| compound | space group | functional | calculated energy band gap [eV] |
|---|---|---|---|
| Y2RhPt5 | P-3m1 | DFT (r2SCAN) | 0.00 |